Simulation summary

When O_i point defect near the SiO$_{2}$-on-Si$_{3}$N$_{4}$ interface (depth of 1.5 Å in amorphous Si$_{3}$N$_{4}$ from interface 2, 3 Si neighbor(s) in charge state +2, 2 Si neighbor(s) in charge state -2) is calculated with HSE06 (remark: one site in one model; a metastable level; the defect moves or rebonds away from this site; its depth differs with its charge; this method missed its lab check; includes rebonding), the vertical charge transition level above the VBM of amorphous Si$_{3}$N$_{4}$ (charge -1 → -2) is 2.95 eV, the lattice relaxation energy following the vertical -1 → -2 transition is 1.31 eV, the vertical charge transition level above the VBM of amorphous Si$_{3}$N$_{4}$ (charge -2 → -1) is 0.58 eV, the lattice relaxation energy following the vertical -2 → -1 transition is 1.06 eV and the ΔQ = (Σ m$_{i}$ ΔR_i²)^½ between charge states -1 and -2 is 3.0 amu^½ Å.

When an O vacancy (charge 0; 2.0 Å into the amorphous SiO2 from the interface; nearest its centre are Si at 1.4 Å, Si at 1.6 Å and O at 2.1 Å) in a stack of SiO2 on 4H-SiC(11-20) is calculated with PBEsol on HSE06 geometries (remark: atoms' shifts narrowly missed their lab check; one small model of the interface), the defect-induced C 1s core-level binding-energy shift without final-state effects, for an individual atom 3.7 Å from the defect centre is -0.01 eV, the defect-induced O 1s core-level binding-energy shift without final-state effects, for an individual atom 3.9 Å from the defect centre is -0.03 eV, the defect-induced O 1s core-level binding-energy shift without final-state effects, for an individual atom 4.0 Å from the defect centre is 0.01 eV, the defect-induced O 1s core-level binding-energy shift without final-state effects, for an individual atom 4.1 Å from the defect centre is 0.00 eV and the defect-induced Si 2p core-level binding-energy shift without final-state effects, for an individual atom 4.1 Å from the defect centre is -0.03 eV.

We ran ωB97X-D3(BJ) on the reactant complex of the gas-phase silylation MoO2(acac)2 + SiH2Cl2 → MoO2(SiHCl2)(acac) + Hacac (singlet; Hacac: acetylacetone (enol), acac: acetylacetonate) and found that its Mo-O bond length (bond that breaks during the reaction) is 1.99 angstrom, its Mo–O Mayer BO (bond cleaved in the reaction) is 0.98, its H-Si bond length (bond that breaks during the reaction) is 1.47 angstrom, its H–Si Mayer BO (bond cleaved in the reaction) is 0.94, its Mo-Si internuclear distance for the bond formed in going from reactants to products is 4.12 angstrom and its Mo-Si MBO (bond formed on reaction) is 0.00.

We ran HSE06 on r²SCAN geometries on an O atom (bonded to 4 Zn at 1.92 to 1.98 Å) in amorphous oxide of In and Zn in the atomic ratio 1:5 (quenched structure 6, no defects) (remark: such values missed their lab check; a learned potential made the glass; the sign means little, as η is near 1) and found that its nuclear quadrupole coupling constant C_Q of ¹⁷O is -2.20 MHz.